Within r2SCAN+rVV10, GaInSeTe (P-6m2) is found to have a shear elastic modulus of 16 GPa and a Young modulus of 40 GPa.

Within r2SCAN meta-GGA, copper silver selenide (Cmcm) is found to have an incompressibility of 44 GPa.

CrB-type CoY (Cmcm) was studied in r2SCAN+rVV10, where its average volume per atom equals 20.6 A^3/atom.

Within an optimally tuned hybrid with spin-orbit coupling, wurtzite zinc sulfide is found to have a calculated VBM–CBM gap of 4.07 eV. When it is measured, the band gap is 3.91 eV (2H, 2 K, gap at Gamma).

Hf$_{10}$La$_{6}$S$_{20}$Se$_{6}$Tl (C2/m) was studied in r2SCAN meta-GGA, where its average volume per atom equals 25.0 A^3/atom.

the Al$_{2}$As$_{4}$HgSi (100) surface (I-4) was studied in r2SCAN+rVV10, where its VBM depth below vacuum equals 5.32 eV.

Within r2SCAN meta-GGA, Cs$_{8}$Mo$_{12}$O$_{49}$Zn$_{8}$ (P1) is found to have a shear elastic modulus of 25 GPa and a Young modulus of 63 GPa.

Within r2SCAN, against HSE06's band edges, As on Se's site in CuBe2AlSe4 (I-4) is found to have a defect acceptor level above the valence band edge of 1.11 eV, an energy separation between the deepest defect level and the nearest band edge of 1.11 eV, an acceptor-related emission peak energy of 1.67 eV and a defect capture barrier E$_{b}$ (classical) of 2.97 eV.